Simulation summary

CCSD(T) with measured sublimation enthalpies and rev-vdW-DF2's formation energy of the solid gives the reaction 2 Ni(Me-amd)2(g) + SiH4(g) → Ni2Si(s) + 2 HMe-amd(g) + 2 CH3NCCH2(g) + 2 CH2NH(g) + 2 H2(g) (HMe-amd: N,N'-dimethylacetamidine, Me-amd: N,N'-dimethylacetamidinate) a 298 K reaction enthalpy of 1.76 eV. ωB97M(2) with measured sublimation enthalpies gives the reaction MoH2(EtCp)2(g) + 4 CH3CH2OH(g) → Mo(s) + 4 CH3CHO(g) + 7 C2H4(g) (remark: the same calculation in ωB97M-V missed its lab check) a 298 K reaction enthalpy of 5.62 eV. ωB97M-V with measured sublimation enthalpies predicts that the reaction 1/2 [RhCl(CO)2]2(g) + 1/2 H2O(g) → Rh(s) + 1/2 CO2(g) + 3/2 CO(g) + HCl(g) (remark: this method missed its lab check) has a 298 K reaction enthalpy of 0.32 eV. ωB97M(2) with measured sublimation enthalpies and rev-vdW-DF2's formation energy of the solid predicts that the reaction MoO2Br2(g) + 5/3 Si3H8(g) → MoSi2(s) + SiBr2(g) + 2 SiO(g) + 20/3 H2(g) (remark: the same calculation in ωB97M-V missed its lab check) has a 298 K reaction enthalpy of 0.05 eV.